Calculated properties

Within r2SCAN ΔSCF, an O atom (neighbours Ga at 1.81 Å (which has 5 O), Zn at 1.93 Å (4 O), Zn at 1.96 Å (4 O); 3.48 Å from the defect) at an O vacancy holding one H (charge +1; as H on metal; the missing O was bonded to 1 Ga and 3 Zn; nearest metals Ga at 1.9 Å, Zn at 2.1 Å, Zn at 2.7 Å, Zn at 3.3 Å and Zn at 3.4 Å) in low-density non-crystalline InGaZnO4 (mass density 5.53 g/cm³) (remark: not checked against measurements; a learned potential made the glass; without the cell's charged background, about 0.2 eV higher per unit of positive charge) is found to have a core-level O 1s binding-energy shift (relative to its element's mean in the defect-free film) of -0.81 eV.

Within LAK ΔSCF on r2SCAN geometries, an O atom (neighbours Zn at 2.08 Å (which has 4 O), Zn at 2.14 Å (4 O), In at 2.14 Å (5 O), Zn at 2.18 Å (5 O), In at 2.21 Å (4 O); 2.56 Å from the defect) at an O vacancy holding one H (charge +1; as H on metal; the missing O was bonded to 2 In and 2 Zn; nearest metals Zn at 1.8 Å, In at 2.2 Å, In at 2.4 Å, Zn at 2.6 Å and Zn at 3.0 Å) in a-InZnO (In:Zn = 1:3) (remark: not checked against measurements; a learned potential made the glass; without the cell's charged background, about 0.2 eV higher per unit of positive charge) is found to have a core-level O 1s binding-energy shift (relative to its element's mean in the defect-free film) of 0.56 eV.

An O atom (in a molecule with no bond to the surface; bonded to H and O; accepting an H bond from O, donating an H bond to O; one of 2 alike) of intact adsorbed H2O2 on amorphous Al2O3 with 7.2 OH per nm² (coverage 0.90 per nm²) was studied in PBEsol ΔSCF on r2SCAN+rVV10 geometries (remark: not checked against measurements; one small patch, and a learned potential made the glass; the surface is metastable, as it has a lower form; less sure, as electrons probably drifted into a level that the hole pulls down), where its core-level O 1s binding-energy shift (relative to O bonded to H and O in gaseous H2O2) equals -2.40 eV.

An O atom (in C5H8O2; bonded to C, and to Si of the surface; accepting an H bond from O) of reacted acetylacetone (enol) (turned into C6H11O2 (with CH3 from the slab, on Si)) on α-cristobalite SiO2(101) surface with 2.4 OSi(CH3)3 and 2.4 OH groups per nm² (surface coverage 0.61 nm⁻²) was studied in PBEsol ΔSCF on r2SCAN+rVV10 geometries (remark: not checked against measurements; one of several forms of this termination; other products may be lower), where its core-level O 1s binding-energy shift (relative to O bonded to C in gaseous Hacac) equals -0.65 eV.

An O atom (bonded to 1 W at 1.85 Å and 1 Hf at 1.95 Å with an angle of 127°; 2.7 Å from the defect's centre; 1.5 Å into the orthorhombic Hf0.5Zr0.5O2 from the electrode's outer plane that the polarization points away from) at F on O's site (1.9 Å into the orthorhombic Hf0.5Zr0.5O2 from the electrode's outer plane that the polarization points away from) in a stack of orthorhombic Hf0.5Zr0.5O2 capacitor with W(001) electrodes and 6.0 excess oxygen atoms per nm² was studied in r2SCAN ΔSCF (remark: atoms' shifts narrowly missed their lab check; one small model of the interface; the stack has a lower, rebuilt form), where its core-level O 1s binding-energy shift (relative to the same atom without the defect) equals 0.31 eV.

Within r2SCAN ΔSCF on r2SCAN+rVV10 geometries, an O atom (in ClMoO2; bonded to Mo, and to Hf of the surface; O-Mo 1.76 Å, O-surface Hf 2.29 Å) of the adsorbed product of the step MoO2Cl2 → MoO2Cl* + Cl* on bare monoclinic HfO2(-111) (coverage 0.76 per nm²) (remark: not checked against measurements; the product may have lower forms) is found to have a core-level O 1s binding-energy shift (relative to O bonded to Mo in gaseous MoO2Cl2) of -1.85 eV, an initial-state part of the O 1s shift (relative to O bonded to Mo in gaseous MoO2Cl2) of -0.30 eV and a final-state (screening) part of the O 1s shift (relative to O bonded to Mo in gaseous MoO2Cl2) of -1.55 eV.

Within r2SCAN ΔSCF, an aluminum-on-hafnium substitution adjacent to an aluminum-on-zirconium substitution (Al_{Hf}–Al_{Zr}) in HfZrO4 (#7) (polar orthorhombic phase, Hf and Zr in alternate (001) planes, charge -2, atom: O with 1 Al at 1.88 Å, 1 Zr at 2.03 Å and 1 Hf at 2.15 Å, 1.9 Å from the defect) (remark: such values missed their lab check) is found to have a core-level O 1s binding-energy shift (relative to the same site in the perfect crystal) of -1.04 eV, a core-level O 1s binding-energy shift (relative to the mean over O's sites in the perfect crystal) of -0.83 eV, an initial-state part of the O 1s shift (relative to the same site in the perfect crystal) of -1.17 eV and a final-state (screening) part of the O 1s shift (relative to the same site in the perfect crystal) of 0.13 eV.

An O atom (neighbours Ga at 1.84 Å (which has 4 O), In at 2.10 Å (6 O), In at 2.17 Å (6 O); 2.51 Å from the defect) at an O vacancy (charge 0; the missing O was bonded to 1 In and 2 Ga; nearest metals Ga at 1.5 Å, In at 1.9 Å, Ga at 2.4 Å, Ga at 2.7 Å and Ga at 3.5 Å) in amorphous In-Ga oxide (In:Ga = 3:1) was studied in LAK ΔSCF on r2SCAN geometries (remark: not checked against measurements; a learned potential made the glass), where its core-level O 1s binding-energy shift (relative to its element's mean in the defect-free film) equals -0.60 eV.

An O atom (bonded to 3 Hf at 2.04 to 2.27 Å; 3.5 Å into the amorphous HfO2 from the electrode's outer plane) in a stack of amorphous HfO2 between W(110) electrodes was studied in PBEsol ΔSCF on r2SCAN geometries (remark: atoms' shifts narrowly missed their lab check; one small model of the interface; the stack has a lower, rebuilt form; the shift's zero is unsure by a few tenths of an eV), where its core-level O 1s binding-energy shift (relative to the mean line 3 to 5.5 Å from the metal in the amorphous HfO2) equals 0.17 eV, its initial-state part of the O 1s shift (relative to the mean line 3 to 5.5 Å from the metal in the amorphous HfO2) equals 0.42 eV and its final-state (screening) part of the O 1s shift (relative to the mean line 3 to 5.5 Å from the metal in the amorphous HfO2) equals -0.25 eV.

Within r2SCAN ΔSCF, an O atom (bonded to 2 Si at 1.62 to 1.71 Å with an angle of 96°; 2.6 Å from the defect's centre; 3.8 Å into the amorphous SiO2 from the electrode's outer plane) at interstitial O (2.0 Å into the amorphous SiO2 from the electrode's outer plane) in a stack of TiN(001)/amorphous SiO2/TiN(001) with an excess of 1.7 O atoms nm⁻² (remark: atoms' shifts narrowly missed their lab check; one small model of the interface) is found to have a core-level O 1s binding-energy shift (relative to the same atom without the defect) of -1.34 eV.